Within LAK on r2SCAN geometries, an O atom (bonded to 2 In and 1 Ga; 3.85 Å from the defect) at an O vacancy holding one H (charge -1; as H on metal; the missing O was bonded to 1 In, 1 Ga and 1 Zn; nearest metals Zn at 1.5 Å, Ga at 1.8 Å, In at 2.0 Å, Ga at 2.7 Å and Zn at 3.5 Å) in amorphous indium gallium zinc oxide with an atomic ratio of In:Ga:Zn = 2:1:1 (remark: such values missed their lab check; a learned potential made the glass; the structure isn't a minimum in HSE06; it may ionize in a larger cell; metals trap two of the electrons, and in HSE06 such forms are almost never as stable as charge +1) is found to have a nuclear quadrupole coupling constant C_Q of ¹⁷O of -4.71 MHz.
An O atom (bonded to 2 In, 1 Ga and 1 Zn; 3.16 Å from the defect) at an O vacancy (charge 0; the missing O was bonded to 2 In and 1 Ga; nearest metals In at 1.7 Å, Ga at 1.8 Å, In at 2.6 Å, Zn at 3.7 Å and Ga at 3.8 Å) in amorphous indium gallium zinc oxide with an atomic ratio of In:Ga:Zn = 10:1:1 was studied in LAK on r2SCAN geometries (remark: such values missed their lab check; a learned potential made the glass), where its nuclear quadrupole coupling constant C_Q of ¹⁷O equals -2.76 MHz.
Within LAK on r2SCAN geometries, an O atom (bonded to 3 In and 1 Zn; to 3 In and 2 Zn without the defect; 2.86 Å from the defect) at an O vacancy holding one H (charge -1; as H on metal; the missing O was bonded to 3 In and 2 Zn; nearest metals In at 1.8 Å, Zn at 2.1 Å, In at 2.3 Å, In at 2.8 Å and Zn at 2.9 Å) in amorphous indium zinc oxide with an atomic In:Zn ratio of 1:2 (remark: such values missed their lab check; a learned potential made the glass; it may ionize in a larger cell; metals trap two of the electrons, and in HSE06 such forms are almost never as stable as charge +1) is found to have a nuclear quadrupole coupling constant C_Q of ¹⁷O of 1.70 MHz.
Within HSE06 on r2SCAN geometries, an O atom (bonded to 3 Ga; 2.45 Å from the defect) at an O vacancy with one H 2.1 Å away (charge -1; as H on metal; the missing O was bonded to 1 In and 2 Ga; the metals nearest to the vacant site are Ga at 1.4 Å, In at 1.7 Å, Ga at 2.5 Å, Ga at 3.4 Å and Ga at 3.4 Å) in amorphous indium gallium oxide with an atomic In:Ga ratio of 1:1 (remark: such values missed their lab check; a learned potential made the glass; the structure isn't a minimum in HSE06; metals trap two of the electrons, and in HSE06 such forms are almost never as stable as charge +1) is found to have a nuclear quadrupole coupling constant C_Q of ¹⁷O of 5.43 MHz.
Within HSE06 on r2SCAN geometries, an O atom (bonded to 3 Ga and 1 Zn at 1.87 to 2.23 Å) in amorphous gallium zinc oxide with an atomic Ga:Zn ratio of 5:1 (defect-free, melt-quenched sample 7) (remark: such values missed their lab check; a learned potential made the glass) is found to have a nuclear quadrupole coupling constant C_Q of ¹⁷O of 3.45 MHz.
Within HSE06 on r2SCAN geometries, an O atom (bonded to 2 Ga and 2 Zn; 3.17 Å from the defect) at an O vacancy with one H 2.1 Å away (charge -1; as H on metal; the missing O was bonded to 1 Ga and 3 Zn; the metals nearest to the vacant site are Ga at 1.7 Å, Zn at 1.8 Å, Zn at 2.0 Å, Zn at 2.6 Å and Zn at 2.7 Å) in amorphous InGaZnO4 (cooled at 270 K/ps) (remark: such values missed their lab check; a learned potential made the glass; it may ionize in a larger cell; metals trap two of the electrons, and in HSE06 such forms are almost never as stable as charge +1; includes a lasting rearrangement of the glass) is found to have a nuclear quadrupole coupling constant C_Q of ¹⁷O of 3.35 MHz.
Within HSE06 on r2SCAN geometries, an O atom (bonded to 3 In at 2.08 to 2.15 Å) in glassy In₂O₃ (defect-free, melt-quenched sample 6) (remark: such values missed their lab check; a learned potential made the glass) is found to have a nuclear quadrupole coupling constant C_Q of ¹⁷O of 4.15 MHz.
Within LAK on r2SCAN geometries, an O atom (bonded to 1 Ga and 3 Zn; 3.58 Å from the defect) at an O vacancy holding one H (charge -1; as H on metal; the missing O was bonded to 4 Zn; nearest metals Zn at 1.7 Å, Zn at 2.0 Å, Zn at 2.3 Å, Zn at 2.7 Å and Zn at 3.3 Å) in amorphous gallium zinc oxide with an atomic Ga:Zn ratio of 1:2 (remark: such values missed their lab check; a learned potential made the glass; it may ionize in a larger cell; metals trap two of the electrons, and in HSE06 such forms are almost never as stable as charge +1; includes a lasting rearrangement of the glass) is found to have a nuclear quadrupole coupling constant C_Q of ¹⁷O of 1.82 MHz.